DFT results

We ran r²SCAN on monoclinic silver aluminum selenide (AgAlSe₂) (Pm) (remark: doubtful: the average over energy may be far from the value at the Fermi level itself, and can even change the other way) and found that its density of states within about 0.4 eV of the Fermi level is 0.381 states/eV per atom. We ran GGA-PBEsol on hexagonal Hf₇ZrN₈ (P6̄m2) ((101̄0) biaxial strain, ε = -1%) and found that its density of states within about 0.4 eV of the Fermi level is 0.229 states/eV per atom, its energy relative to the unstrained cell is 4.690 meV/atom and its mean in-plane stress, positive in tension is -6.540 GPa. When Ni3CdGe4Se8 (Pm) is calculated with GGA-PBEsol, the density of states within about 0.4 eV of the Fermi level is 0.561 states/eV per atom. When hexagonal molybdenum diboride (MoB₂) (P6₃/mmc) is calculated with GGA-PBE, the density of states within about 0.4 eV of the Fermi level is 0.292 states/eV per atom. We ran GGA-PBE on orthorhombic titanium monosulfide (TiS) (Pnma) (at the lattice parameters of TiSe) and found that its density of states within about 0.4 eV of the Fermi level is 0.685 states/eV per atom. We ran RPBE on rhombohedral CoCu₅Sn₆ (R3̄) ((0001) biaxial strain, ε = +1.5%) and found that its density of states within about 0.4 eV of the Fermi level is 0.486 states/eV per atom. We ran GGA-PBEsol on orthorhombic InBiGaAlSb₄ (Ama2) and found that its density of states within about 0.4 eV of the Fermi level is 0.257 states/eV per atom and its energy relative to the I-4 order is -0.818 meV/atom. We ran GGA-PBE on monoclinic Hf₃ZrN₂ (Cc) and found that its density of states within about 0.4 eV of the Fermi level is 0.458 states/eV per atom. We ran DFT-LDA on TaW3S7Se (P3m1) and found that its density of states within about 0.4 eV of the Fermi level is 0.176 states/eV per atom. We ran r²SCAN+rVV10 on hexagonal InBN₂ (P6̄m2) and found that its density of states within about 0.4 eV of the Fermi level is 0.291 states/eV per atom. We ran vdW-DF-cx on trigonal AlB₂Sb₃ (P3m1) and found that its density of states within about 0.4 eV of the Fermi level is 0.357 states/eV per atom. When hexagonal Mo₃ReS₈ (P6̄m2) (P = 1.5 GPa) is calculated with DFT-LDA, the density of states within about 0.4 eV of the Fermi level is 0.259 states/eV per atom.